| Formula | Symmetry | Method | E$_{hull}$ (compound itself excluded from the hull) [meV per atom] |
|---|---|---|---|
| ZrScF$_{7}$ | Cmmm, #65 | r2SCAN | 44 |
| BaBr$_{2}$·2H$_{2}$O | I4mm, #107 | r2SCAN | 34 |
| TiCrO$_{5}$ | P4/n, #85 | r²SCAN+rVV10 | 33 |